| compound | space group | method | lightness (L*) | a* (CIELAB colour) | b* | chroma in the CIE L*a*b* colour space |
|---|---|---|---|---|---|---|
| intermetallic Ti3Mo2Pd | P4/mmm | r²SCAN | 81 | 0.00 | 6 | 6 |
| Hf6CO | C2/m | r²SCAN | 77 | -2 | 2 | 3 |
| intermetallic TiZnSn | Amm2 | r²SCAN | 77 | 1 | 6 | 6 |
| intermetallic Y3RhAu2Zn3 | P-62m | r²SCAN | 76 | 9 | -5 | 10 |
| intermetallic Mg2PdIn | P4/mmm | r²SCAN | 91 | 0.00 | 8 | 8 |
| zirconium rhodium iridium boride (ZrRh2IrB) | P4/mmm | r²SCAN | 74 | 0.00 | -11 | 11 |
| silver platinum oxide (AgPtO3) | R-3 | r²SCAN | 51 | -4 | -15 | 16 |
| iridium tin phosphide (Ir2SnP) | P21/c | r²SCAN | 78 | -1 | 1 | 2 |